Simulation summary

formula	space group	functional	conduction-band density-of-states effective mass [m₀]	300 K effective density of conduction-band states N$_{C}$ [per cm³]	ΔE to next CB [eV]	effective mass of holes [m₀]	hole density-of-states effective mass [m₀]	valence band effective density of states N$_{v}$ at room temperature [per cm³]
trigonal CsLaSnI$_{6}$	P312	r²SCAN+rVV10	6.8	4.4e+20	0.02	3.6	4.2	2.1e+20